Simulation summary

1. cubic Cu1 Li3 (space group No. 225): rMS-RPBEl DOS near E_F (about ±0.2 eV) 0.368 states/eV per atom, ⟨v_F⟩ 7.418 10⁵ m/s
2. cubic Cu4 Zn1 Zr1 (space group No. 216), keeping the ZrAuCu4 lattice: AM05 DOS near E_F (about ±0.2 eV) 0.280 states/eV per atom